Computed values

Crystal; Symmetry; Case; Method; Remark; Result
Eu2Mg4SiGe3; Amm2; -; PET-OMat-S (machine-learned potential); -; "Voigt–Reuss–Hill shear modulus 28.99 GPa; polycrystalline Young's modulus (Hill) 72.77 GPa; highest zone-center phonon frequency of the computed cell 321.6 cm^-1; ΔH_mix relative to EuMg₂Ge₂ (I4/mmm) and EuMg₂Si₂ (I4/mmm) 1.291 meV/atom; isotropic Poisson ratio (VRH) 0.255; speed of sound (longitudinal, polycrystalline) 4.301 km s⁻¹"
NbIrCu₄; F4̄3m; -; WC; -; near-Fermi-level density of states (DOS, window half-width ≈ 0.4 eV) 0.366 states/eV per atom
SnSSe; R3m; neutral hydrogen interstitial, 24-atom supercell, referenced to the pure elements; r2SCAN meta-GGA; -; energy of formation 0.5 eV
YRhPO(100); P4/nmm; slab thickness = 3.9 Å; PBEsol+DMFT; -; "largest paramagnetic-state d-shell local moment at long times 0.116 μB; maximum equal-time d-shell moment 1.190 μB; effective mass enhancement 1.073"
MgHg₂S₃; Imm2; substitutional gallium impurity at the mercury site, 1 in every 10 substituted; DFT-LDA; -; ΔE_sub -0.3 eV
BiGaO₃; Pnma; -; PBEsol+D3(BJ); -; hole conductivity effective mass (directional harmonic mean) 1.178 mₑ
Ca₄Mg₅Sc(110); P4/mmm; slab thickness = 10.7 Å; DFT (PBEsol); -; E_surf 0.7 J/m^2
Ba₂SiS₄; Ama2; substitutional germanium impurity at the silicon site, 1 in every 4 substituted; HSE06 hybrid DFT; -; "computed maximum gap around the Fermi energy 3.951 eV; computed HOMO-LUMO energy gap ΔEHL 3.951 eV"
YHOSe(100); P2₁/m; slab thickness = 10.3 Å; r2SCAN+D3(BJ); -; ionisation energy 5.5 eV
Mn2CoAl; F-43m; Hf substituting for Mn (next to 4 Co and 4 Mn), 1 in 16; GAM; doubtful: it includes the strain energy of another functional's geometry; ΔE_sub -0.3 eV
SnSi₆C(010); Cm; slab thickness = 7.3 Å; TPSS; doubtful: it includes the strain energy of another functional's geometry; E_surf 0.9 J/m^2
MgSc3Au2; Pmc21; -; r2SCAN meta-GGA; -; near-Fermi-level density of states (DOS, window half-width ≈ 0.4 eV) 0.626 states/eV per atom